Computed values

[harmonic transition-state theory on r2SCAN+rVV10//rev-vdW-DF2] reaction Mo(cyclo[C(CH2)CHCHCHCHCH])(PhMe)* → Mo(PhMe)* + cyclo[C(CH2)CHCHCHCHCH]* on Mo(110) precovered with 9.1 O per nm², in-plane cell area 1.75 nm² (remark: the same calculation in rev-vdW-DF2 missed its lab check on clean surfaces' barriers; the saddle has no imaginary mode on a rigid slab; the saddle is mainly another motion than the bond's breaking): base-10 logarithm of the forward reaction rate constant in s⁻¹ at 200 °C = 8.2, base-10 logarithm of the forward reaction rate constant in s⁻¹ at 300 °C = 9.0, base-10 logarithm of the forward reaction rate constant in s⁻¹ at 400 °C = 9.5, lg(k_rev/s⁻¹) at 300 °C, site-normalised, unit coverages = 2.4